Calculated properties

| Crystal | System | Functional | Remark | Result |
|---|---|---|---|---|
| F/Si(100) at a coverage of 13.5 atoms/nm² (starting from the clean p(2×2) buckled-dimer surface) | one impact of a neutral 15 eV Ar atom, incident along the normal, aimed at a point 0.1 Å from the highest atom, which is F, on a line that passes 0.10 Å from F 1.0 Å above the top and 1.01 Å from Si 0.2 Å below the top, slab at 0 K, depths below the host's highest atom, negative above it | r²SCAN molecular dynamics | the total energy wasn't well conserved; one trajectory, not a mean | E_kin of the slab at 372 fs 3.32 eV; E_kin of the slab at 498 fs 2.48 eV |
| reconstructed, unterminated β-Si3N4(0001) slab | one impact of a neutral 15 eV Ar atom, incident along the normal, aimed at a point 0.1 Å from the middle of the widest gap between the top atoms, on a line that passes 0.24 Å from N 1.7 Å below the top and 1.54 Å from Si 1.9 Å below the top, slab at 0 K, depths below the host's highest atom, negative above it | r²SCAN molecular dynamics | one trajectory, not a mean | E_kin of the slab at 1.3 fs 0.00 eV; E_kin of the slab at 8.9 fs 0.00 eV; E_kin of the slab at 16.8 fs 0.14 eV; E_kin of the slab at 24.1 fs 2.22 eV; E_kin of the slab at 28.2 fs 4.53 eV; E_kin of the slab at 64.9 fs 3.35 eV |
| clean Si0.5Ge0.5(100)-p(2×2) surface with buckled dimers | one impact of a neutral 35 eV Ar atom, incident along the normal, on a line that passes 0.80 Å from Ge at the top and 1.81 Å from Ge 1.5 Å below the top, slab at 0 K, depths below the host's highest atom, negative above it | r²SCAN molecular dynamics | one trajectory, not a mean | E_kin of the slab at 29.5 fs 15.58 eV; E_kin of the slab at 37.5 fs 16.83 eV; E_kin of the slab at 60.6 fs 15.43 eV; E_kin of the slab at 102.7 fs 17.26 eV; E_kin of the slab at 135.7 fs 11.47 eV; E_kin of the slab at 182.9 fs 6.84 eV |
| fluorinated monoclinic HfO2(-111) with 18.3 × 10¹⁴ F atoms/cm² | one impact of a neutral 50 eV Xe atom, incident along the normal, on a line that passes 1.14 Å from F 1.0 Å above the top and 1.30 Å from Hf 0.5 Å below the top, slab at 0 K, depths below the host's highest atom, negative above it | r²SCAN molecular dynamics | one trajectory, not a mean | E_kin of the slab at 412.5 fs 12.65 eV; E_kin of the slab at 454.5 fs 12.22 eV |
| GaN(0001) with three Cl for every four top Ga atoms | one impact of a neutral 35 eV Ar atom, incident along the normal, aimed at a point 0.1 Å from the highest atom, which is Cl, on a line that passes 0.13 Å from Cl 2.1 Å above the top and 0.40 Å from Ga at the top, slab at 0 K, depths below the host's highest atom, negative above it | r²SCAN molecular dynamics | one trajectory, not a mean | E_kin of the slab at 1 fs 0.00 eV; E_kin of the slab at 6 fs 0.00 eV; E_kin of the slab at 11 fs 0.01 eV; E_kin of the slab at 16.3 fs 0.52 eV; E_kin of the slab at 21.5 fs 6.93 eV; E_kin of the slab at 26.1 fs 16.83 eV |
| bare Mo(110) surface | one impact of a neutral 25 eV Xe atom, incident along the normal, aimed at a point 0.1 Å from the highest Mo atom, on a line that passes 0.10 Å from Mo at the top and 1.47 Å from Mo 2.1 Å below the top, slab at 0 K, depths below the host's highest atom, negative above it | r²SCAN molecular dynamics | the total energy wasn't well conserved; one trajectory, not a mean | E_kin of the slab at 450.8 fs 3.37 eV; E_kin of the slab at 534.8 fs 4.21 eV |
| amorphous SiO2 bearing F, in a rearranged configuration | one impact of a neutral 50 eV Ar atom, incident along the normal, aimed at a point 0.1 Å from the highest Si atom, on a line that passes 0.89 Å from F 0.8 Å above the top and 0.10 Å from Si 0.4 Å below the top, slab at 0 K, depths below the host's highest atom, negative above it | r²SCAN molecular dynamics | one trajectory, not a mean; a learned potential made the glass | E_kin of the slab at 25.6 fs 24.08 eV; E_kin of the slab at 38.6 fs 29.62 eV; E_kin of the slab at 51.2 fs 25.76 eV; E_kin of the slab at 62.7 fs 24.39 eV; E_kin of the slab at 74.7 fs 23.24 eV; E_kin of the slab at 115.9 fs 16.53 eV |